Simulation summary

Ni1 O6 Sr1 Te1 in P312, trigonal
functional: r2SCAN+U
density: 5.17 g/cm³
energy above competing phases: 2 meV/atom

B1 Rh3 Sn1 in Pm-3m, cubic
functional: r²SCAN
density: 10.47 g/cm³
cohesive energy: 5.55 eV/atom
states at Fermi level: 0.30 per eV per atom

Hg1 Po1 in F-43m, cubic
functional: r2SCAN+rVV10
density: 8.95 g/cm³
cohesive energy: 1.62 eV/atom
states at Fermi level: 0.018 per eV per atom
observed: Hg1 Po1 (halite type, Fm-3m): density 11.1 g/cm³

Ba2UO5 in Pnma
functional: r²SCAN
density: 7.00 g/cm³
energy above competing phases: 44 meV/atom
cohesive energy: 6.30 eV/atom

Ag3 Cl6 Rh1 in R-3, rhombohedral
functional: r²SCAN
density: 4.62 g/cm³
energy above competing phases: 17 meV/atom
cohesive energy: 2.90 eV/atom

Co1 Ga3 Th1 in I4mm, tetragonal
functional: LDA
density: 9.66 g/cm³
states at Fermi level: 0.56 per eV per atom

Ag1 Ba3 O6 Sb1 in R-3c, rhombohedral
functional: r²SCAN
density: 6.61 g/cm³
energy above competing phases: -23 meV/atom
cohesive energy: 4.88 eV/atom

Cu1 S2 Zn1 in P-4m2, tetragonal
functional: r²SCAN
density: 4.37 g/cm³
energy above competing phases: 36 meV/atom
cohesive energy: 3.42 eV/atom
states at Fermi level: 0.42 per eV per atom

Cu1 In1 S4 Sn1 in Imma, orthorhombic
functional: r2SCAN+rVV10
density: 4.91 g/cm³
energy above competing phases: -27 meV/atom
cohesive energy: 3.83 eV/atom
observed: Cu1 In1 S4 Sn1 (cubic, Fd-3m): density 4.906 g/cm³ (calculated from X-ray cell)

face-centered cubic Cu
functional: PBE
density: 8.83 g/cm³
cohesive energy: 3.52 eV/atom
states at Fermi level: 0.31 per eV per atom
observed: density 8940 kg/m³, or 8.94 g/cm³ (annealed), cohesive energy 3.52 eV per atom (sublimation energy)

Be1 Si1 Zr1 in P63/mmc, hexagonal
functional: r2SCAN+rVV10
density: 4.91 g/cm³
energy above competing phases: -104 meV/atom
cohesive energy: 5.69 eV/atom
states at Fermi level: 0.14 per eV per atom
observed: density 4.95 g/cm³ (filled NiAs type, X-ray diffraction)

wurtzite BeTe in P63mc
functional: r2SCAN+rVV10
density: 5.06 g/cm³
cohesive energy: 3.65 eV/atom
observed: BeTe (F-43m): cohesive energy 661 kJ/mol (heats of formation); BeTe (zincblende, F-43m): density 5.09 g/cm³ (calculated (X-ray) density)

Ac1 Ca1 I3 Te1 in P21/m, monoclinic
functional: r2SCAN+rVV10
density: 5.53 g/cm³
cohesive energy: 3.99 eV/atom

beta-SnWO4
functional: r²SCAN
density: 6.07 g/cm³
cohesive energy: 5.74 eV/atom

AcPdGe in P63/mmc
functional: r²SCAN
density: 9.02 g/cm³
cohesive energy: 4.80 eV/atom
states at Fermi level: 0.781 per eV per atom

N1 Sn3 Th1 in R-3m, rhombohedral
functional: PBE
density: 7.75 g/cm³
energy above competing phases: 38 meV/atom
cohesive energy: 4.82 eV/atom
states at Fermi level: 0.37 per eV per atom

Ag2 Mg1 Zn1 in Fm-3m, cubic
functional: r²SCAN
density: 7.66 g/cm³
energy above competing phases: 4 meV/atom
cohesive energy: 2.36 eV/atom
states at Fermi level: 0.25 per eV per atom

F12 Pb1 Sb2 in Pa-3, cubic
functional: r2SCAN+rVV10
density: 5.12 g/cm³
energy above competing phases: -32 meV/atom
cohesive energy: 3.86 eV/atom

Be2 Cu2 Rh1 in Cmmm, orthorhombic
functional: r²SCAN
density: 7.90 g/cm³
energy above competing phases: 54 meV/atom
cohesive energy: 4.48 eV/atom
states at Fermi level: 0.29 per eV per atom

F6 Sn1 Zn1 in R-3, rhombohedral
functional: r²SCAN
density: 4.66 g/cm³
energy above competing phases: -78 meV/atom
cohesive energy: 3.94 eV/atom

Ca2MnIrSi2 in P-4m2
functional: r²SCAN
density: 5.37 g/cm³
energy above competing phases: 47 meV/atom
cohesive energy: 4.65 eV/atom
states at Fermi level: 0.31 per eV per atom

LiAlS2 in P3m1
functional: r2SCAN+rVV10
density: 2.09 g/cm³
energy above competing phases: 186 meV/atom
cohesive energy: 4.16 eV/atom

LaRhBi in Pnma
functional: PBEsol
density: 10.47 g/cm³
states at Fermi level: 1.01 per eV per atom

Al3BO6 in P21
functional: r²SCAN
density: 3.78 g/cm³
energy above competing phases: 34 meV/atom
cohesive energy: 6.51 eV/atom